compound & symmetry & theory & result \\
\hline
CH2ClF & P21 & rev-vdW-DF2 & density 1.70 g/cm³ \\
MgPdH & P213 & r²SCAN & density 6.17 g/cm³; energy above competing phases 33 meV/atom; cohesive energy 3.16 eV/atom; states at Fermi level 0.11 per eV per atom \\